Computed values

Compound, Theory, Remark, Electron Schottky barrier [eV], Hole Schottky barrier [eV]
"BaSi6 on Si(001), with segregated B", r²SCAN with HSE06 band edges, this method failed its lab check, 0.81, 0.31
TiCu2Al on a 6H-SiC(0001) substrate, r²SCAN with HSE06 band edges, this method failed its lab check, 1.04, 1.87